DFT results

PBEsol on HSE06 geometries predicts that a Mg–Y defect pair (Mg<sub>Al</sub>–Y<sub>Al</sub>) in alpha-aluminum oxide (charge 0, spin 1/2, about C1 symmetry, nucleus: O with 4 Al at 1.86 to 1.99 Å, 2.55 Å from the atom with the most spin) has a ¹⁷O isotropic hyperfine coupling constant of -4.35 MHz, an electron–nuclear dipolar coupling constant T for ¹⁷O (A∥ = A<sub>iso</sub> + 2T) of -11.5 MHz, a ¹⁷O C<sub>Q</sub> of 1.50 MHz and a Voronoi atomic spin population ρ of 0.070 electrons. DD-PBE0 on HSE06 geometries predicts that a Ta–H defect pair (Ta<sub>Hf</sub>–H<sub>i</sub>) in hafnia [Pca2<sub>1</sub>, #29] (charge -3, spin 1/2, about C1 symmetry, nucleus: O with 3 Hf at 2.03 to 2.13 Å, 3.26 Å from the atom with the most spin) (remark: the electron may be partly the host's own) has a ¹⁷O isotropic hyperfine coupling constant of -10.4 MHz, an electron–nuclear dipolar coupling constant T for ¹⁷O (A∥ = A<sub>iso</sub> + 2T) of -2.06 MHz, a ¹⁷O C<sub>Q</sub> of 1.94 MHz and a Voronoi atomic spin population ρ of 0.021 electrons.